With PBEsol, we obtain for a scandium-on-barium substitution in ordered Ba₀.₅Ca₀.₅O [No. 62] (substituted fraction x = 1/8) an energy of substitution of 0.9 eV.
Calculations on a tantalum-on-scandium substitution in Heusler ScPd₂Sn [No. 225] (substituted fraction x = 1/8) with TM (remark: doubtful: it includes the strain energy of another functional's geometry) yield an energy of substitution of 2.1 eV.
With MACE-MPA-0 (machine-learned potential), we obtain for a copper-on-zinc substitution in Zn₃N₂ [No. 206] (substituted fraction x = 1/24) an energy of substitution of 0.7 eV.
Calculations on In substituting for Zn (next to 4 Te) in Zn5STe4 [Cm] (1 in 25) with PET-OMat-S (machine-learned potential) yield an energy of substitution of 0.7 eV.
Calculations on Pb substituting for Zr (site 3 of 4) in HfZr4CN4 [I4mm] (1 in 20) with OFR2 (remark: doubtful: it includes the strain energy of another functional's geometry) yield an energy of substitution of 6.8 eV.
Calculations on a silicon-on-arsenic substitution (site 4 of 4) in In₆AlP₃As₄ [No. 8] (substituted fraction x = 1/12) with r²SCAN yield an energy of substitution of 1.3 eV.
Calculations on an indium-on-titanium substitution in Ti₂MnSe₆ [No. 12] (substituted fraction x = 1/6) with rVV10 yield an energy of substitution of 2.9 eV.
With HSE06, we obtain for a bismuth-on-tellurium substitution in Ag₂ZnSnS₃Te [No. 1] (substituted fraction x = 1/5) an energy of substitution of 1.4 eV.
Calculations on a tellurium-on-indium substitution in InVO₄-V (substituted fraction x = 1/4) with HSE06 (remark: doubtful: it includes the strain energy of another functional's geometry) yield an energy of substitution of 1.9 eV.
With PBEsol, we obtain for F substituting for C in HfNb2CN2 [I4mm] (1 in 5) (remark: doubtful) an energy of substitution of -1.2 eV.
With r²SCAN, we obtain for Ga substituting for Au in Hf4AuGeN2 [P-6m2] (1 in 4) (remark: doubtful) an energy of substitution of 0.1 eV.
Calculations on a carbon-on-nitrogen substitution (site 2 of 8) in ordered In₀.₆₂₅Ga₀.₂₅Al₀.₁₂₅N [No. 156] (substituted fraction x = 1/24) with SevenNet-l3i5 (machine-learned potential) yield an energy of substitution of 2.4 eV.
Calculations on a copper-on-silver substitution (site 2 of 2) in MgAg₂SnTe₄ [No. 82] (substituted fraction x = 1/8) with HSE06 yield an energy of substitution of 0.1 eV.
Calculations on scandium on a lattice site (14-fold site) in ω-Ti (substituted fraction x = 1/36) with HSE06 (remark: doubtful: it includes the strain energy of another functional's geometry) yield an energy of substitution of 0.3 eV.
With LDA, we obtain for Sn substituting for Al in Mg3ZnAl3 [P63/m] (1 in 12) (remark: doubtful: it includes the strain energy of another functional's geometry) an energy of substitution of 0.2 eV.
Calculations on a zirconium-on-thorium substitution in ThSnI₆ [No. 163] (substituted fraction x = 1/4) with LDA (remark: doubtful: it includes the strain energy of another functional's geometry) yield an energy of substitution of 1.4 eV.
With r²SCAN, we obtain for a potassium-on-barium substitution in Ba₂SrMgO [No. 123] (substituted fraction x = 1/12) an energy of substitution of 0.7 eV.
With r²SCAN, we obtain for a tin-on-indium substitution in MgZr₄InC₂ [No. 187] (substituted fraction x = 1/4) an energy of substitution of -0.4 eV.
Calculations on a niobium-on-vanadium substitution in Ta₂V₃Co [No. 166] (substituted fraction x = 1/12) with LDA (remark: doubtful: it includes the strain energy of another functional's geometry) yield an energy of substitution of 0.7 eV.
Calculations on Mo substituting for Fe in CaFeNiSi2 [I-4m2] (1 in 5) with PBEsol yield an energy of substitution of 0.8 eV.
With PET-MAD-S 1.6 (machine-learned potential), we obtain for an iodine-on-sulfur substitution in 2H-NbS₂ [No. 194] (substituted fraction x = 1/16) (remark: doubtful: it includes the strain energy of another functional's geometry) an energy of substitution of 0.3 eV.
Calculations on a molybdenum-on-iron substitution in MnFe [No. 187] (substituted fraction x = 1/18) with r2SCAN+rVV10 yield an energy of substitution of 0.3 eV.
Calculations on a bromine-on-oxygen substitution (next to 2 Li and 1 Ta) in LiTaO₃ [No. 63] (substituted fraction x = 1/18) with LDA (remark: doubtful: it includes the strain energy of another functional's geometry) yield an energy of substitution of 4.1 eV.
Calculations on a germanium-on-boron substitution in LiBC₄N₄ [No. 215] (substituted fraction x = 1/4) with r²SCAN yield an energy of substitution of 5.1 eV.
With PBEsol, we obtain for a gallium-on-zinc substitution (next to 6 Cu and 8 Zn) in Cu₄Zn₃ [No. 139] (substituted fraction x = 1/15) an energy of substitution of 0.0 eV.
Calculations on Ge substituting for Nb in B-Nb2O5 [C2/c] (1 in 8) with PBEsol yield an energy of substitution of 6.1 eV.
Calculations on a gallium-on-silicon substitution (4-fold site) in La₂AuCu₄Si₃ [No. 21] (substituted fraction x = 1/9) with HSE06 (remark: doubtful: it includes the strain energy of another functional's geometry) yield an energy of substitution of -0.2 eV.
With HSE06, we obtain for an antimony-on-tin substitution in TiNbZnSn [No. 47] (substituted fraction x = 1/8) (remark: doubtful: it includes the strain energy of another functional's geometry) an energy of substitution of 0.0 eV.
Calculations on a silver-on-rhodium substitution (4-fold site) in La₂Rh₃CuAl₄ [No. 115] (substituted fraction x = 1/12) with HSE06 yield an energy of substitution of 1.7 eV.
Calculations on a gold-on-germanium substitution in CdGeP₂ chalcopyrite (substituted fraction x = 1/10) with PBEsol yield an energy of substitution of 1.8 eV.
Calculations on a titanium-on-zirconium substitution in beta-ZrSi [No. 63] (substituted fraction x = 1/12) with MACE-MPA-0 (machine-learned potential) yield an energy of substitution of 0.6 eV.
With PBEsol, we obtain for a lead-on-antimony substitution in NiSnSb [No. 166] (substituted fraction x = 1/8) (remark: doubtful) an energy of substitution of 0.4 eV.